Crystal, Symmetry, Method, Volume [Å³/atom]
Bi₃CuHf₂, "P4̄m2, #115", r2SCAN, 24